First-principles data

| formula | symmetry | system | theory | remark | substitution energy [eV] |
|---|---|---|---|---|---|
| Si2CGe | Pmm2 | B incorporated on the Si sublattice (site 6 of 6), 1 in every 24 substituted | r²SCAN-L | doubtful: it includes the strain energy of another functional's geometry | -0.75 |
| Ti3Se4 | P6_3/m | W incorporated on the Ti sublattice, 1 in every 12 substituted | rev-vdW-DF2 | doubtful: it includes the strain energy of another functional's geometry | 2.67 |